Computed values

CaxY1−xMn2Ge2 (x = 0.5) [I4/mmm], chemically disordered alloy / r2SCAN / average sphere-integrated spin moment magnitude per Mn atom: 3.58 Bohr magnetons